Calculated properties

WTiSi4 (Cmme, #67)
functional: DFT (PBE)
volume per atom: 14.0 A^3/atom